{"formula": "amorphous InGaZnO4 (cooled at 270 K/ps)", "case": "O atom (bonded to 1 In, 1 Ga and 2 Zn; 2.79 Å from the defect) at interstitial H (charge +1; as a hydroxyl; nearest metals Zn at 2.3 Å, In at 2.5 Å, Zn at 2.8 Å, In at 2.9 Å and Zn at 3.1 Å)", "xc": "r2SCAN", "remark": "not checked against measurements; a learned potential made the glass; without the cell's charged background, about 0.2 eV higher per unit of positive charge; with the core hole its sign may differ", "initial-state O 1s core-level shift (CLS) from the mean O binding energy in the defect-free film [eV]": 0.26, "O 1s BE shift (initial state only, same atom, defective minus pristine) [eV]": 0.10}